hybrid DFT (HSE06) run on Cd6HgSeTe6 (R3m), neutral Te vacancy (V_Te) (site 1 of 6), 42-atom cell finished: average outward displacement of the defect's nearest neighbors = -0.389 Å, largest atomic shift in the host crystal = 0.800 Å
HSE06+D3 run on Ga8Se3S5 (P3m1), neutral Se on the S site (Se_S) (site 3 of 5), 48-atom cell finished: average outward displacement of the defect's nearest neighbors = 0.056 Å, largest atomic shift in the host crystal = 0.058 Å
DFT (r2SCAN) run on Pd4AuIn3 (P4/mmm), neutral In vacancy (V_In) (site 3 of 3), 32-atom cell finished: average outward displacement of the defect's nearest neighbors = 0.038 Å, largest atomic shift in the host crystal = 0.111 Å
DFT (r2SCAN) run on Hf6Zr2Mn (P-62m), neutral Hf on the Zr site (Hf_Zr), 27-atom cell finished: average outward displacement of the defect's nearest neighbors = -0.011 Å, largest atomic shift in the host crystal = 0.013 Å
hybrid DFT (HSE06) run on lutetium oxysulfide (Lu2O2S) (P-3m1), neutral S vacancy (V_S), 30-atom cell finished: average outward displacement of the defect's nearest neighbors = -0.023 Å, largest atomic shift in the host crystal = 0.028 Å
DFT (PBEsol) run on NbCo3Ni3Al (Amm2), neutral Ni on the Al site (Ni_Al), 32-atom cell finished: average outward displacement of the defect's nearest neighbors = -0.029 Å, largest atomic shift in the host crystal = 0.047 Å
hybrid DFT (HSE06) run on Ag2In2SiSe6 (Cc), neutral Se vacancy (V_Se) (site 3 of 6), 44-atom cell (remark: doubtful: the result may have an error that comes from the set-up or the analysis) finished: average outward displacement of the defect's nearest neighbors = -0.306 Å
DFT (r2SCAN) run on Sn3GeSi2 (Cm), neutral Sn vacancy (site 3 of 6), 36-atom cell finished: average outward displacement of the defect's nearest neighbors = -0.788 Å, largest atomic shift in the host crystal = 2.720 Å
DFT (r2SCAN) run on FePt2Ga (I4/mmm), neutral Pt vacancy (V_Pt), 32-atom cell finished: average outward displacement of the defect's nearest neighbors = -0.041 Å, largest atomic shift in the host crystal = 0.150 Å
hybrid DFT (HSE06) run on Mg3Zn3S4Se2 (Cm), neutral Mg on the Se site (Mg_Se) (next to 1 Mg and 3 Zn), 36-atom cell finished: average outward displacement of the defect's nearest neighbors = -0.260 Å, largest atomic shift in the host crystal = 1.430 Å
DFT (r2SCAN) run on HfRuNiSi2 (I-4m2), neutral Ru-on-Hf antisite, 25-atom cell finished: average outward displacement of the defect's nearest neighbors = 0.006 Å, largest atomic shift in the host crystal = 0.135 Å
DFT (PBEsol) run on Gd2ZnO4 (C2/m), neutral Zn vacancy (V_Zn), 28-atom cell finished: average outward displacement of the defect's nearest neighbors = 0.205 Å, largest atomic shift in the host crystal = 0.240 Å
DFT (r2SCAN) run on Pb2CdSnTe4 (R3m), neutral Pb on the Te site (Pb_Te) (next to 3 Pb and 3 Sn), 32-atom cell finished: average outward displacement of the defect's nearest neighbors = -0.053 Å, largest atomic shift in the host crystal = 0.084 Å
DFT (PBEsol) run on UOs2Si2 (C2/m), neutral Si vacancy (V_Si), 30-atom cell finished: average outward displacement of the defect's nearest neighbors = -0.256 Å, largest atomic shift in the host crystal = 0.504 Å
DFT (r2SCAN) run on L21 HfCo2Ga, neutral Co on the Hf site (Co_Hf), 32-atom cell finished: average outward displacement of the defect's nearest neighbors = -0.126 Å, largest atomic shift in the host crystal = 0.126 Å
DFT (r2SCAN) run on Mg2AuAg (P4/mmm), neutral Mg vacancy, 32-atom cell finished: average outward displacement of the defect's nearest neighbors = -0.074 Å, largest atomic shift in the host crystal = 0.163 Å